Calculated properties

Task: estimate the PET-OMAD-S (machine-learned potential) result for Ga2 Sc1 Ta1 (space group Pmm2).
Answer: formation energy -0.25 eV per atom

Task: estimate the RPBE result for Co1 Ni2 Si6 (space group P-3m1) (remark: doubtful: it includes the strain energy of another functional's geometry).
Answer: formation energy -0.32 eV per atom

Task: estimate the PBEsol result for HfTaN2 (space group P4/nmm) (remark: doubtful: it includes the strain energy of another functional's geometry).
Answer: formation energy -1.51 eV per atom

Q: What does PBE+D3(BJ) give for ordered HgGaS0.25Se1.75 (space group P3m1)?
A: The formation energy is -0.16 eV per atom.